According to PBE+D3(BJ), BiSbTe₃ (space group P2₁/m) (remark: doubtful: the gap is so narrow that the bands may be crossed or inverted) has a computed energy band gap of 0.1 eV. According to PBE+D3(BJ), O substituting for C in a sheet of C (1 in 32) has an electron affinity of 3.5 eV. According to GGA-PBEsol, a (112̄0) slab of CoAl₃ (space group R3̄m) (d_slab = 7.0 Å) has a DOS within ~0.2 eV of EF of 0.701 states/eV per atom, a spin polarisation of the electronic states near the Fermi level of -35.41 % and a largest local magnetic moment (spin contribution) of 1.177 Bohr magnetons. According to GGA-PBEsol, the (010) surface of YScN2 (space group C2/m) (6.6 Å film) has a valence band maximum below the vacuum level of 3.1 eV. According to optB88-vdW, SnBiSbTe₄ (space group R3m) (remark: doubtful: it includes the strain energy of another functional's geometry) has a formation energy per atom of -0.2 eV/atom. According to GGA-PBE, a (110) slab of AgInTe₂ chalcopyrite (d_slab = 4.5 Å) has an electron affinity of 3.8 eV. At the Stillinger-Weber (force field) level, Cd₄S₂TeSe (space group Pm) shows a volume per atom of 28 Å^3/atom. According to GLLB-SC, an ultrathin sheet of HfS₃ (space group P2₁/m) (2 layers thick) has an electron band mass of 0.44 m_0. According to PET-OMat-S (machine-learned potential), WHfO₄ (space group P4̄2₁m) (remark: doubtful: it relaxed to a cell whose proportions differ from the given one's by over 8%) has a volume per atom of 13 Å^3/atom. According to HSE06@PBE, Si₁₂CN₁₅ (space group Pm) has a computed largest gap near EF of 3.216 eV, a computed occupied-unoccupied gap of 1.894 eV and a largest local magnetic moment (spin contribution) of 0.224 Bohr magnetons. At the GGA-PBEsol level, InAlS3 (space group R32) shows a computed largest gap near EF of 1.548 eV and a computed occupied-unoccupied gap of 1.548 eV. At the HSE06@PBE level, SiGe (space group C2/c) shows a computed energy band gap of 1.0 eV. In the lab, Si0.5Ge0.5 (alloy, amorphous) shows an optical gap of 1.43 eV (film, hydrogenated a-Si,Ge:H, about 50 at.% Ge, magnetron sputtered, Tauc plot).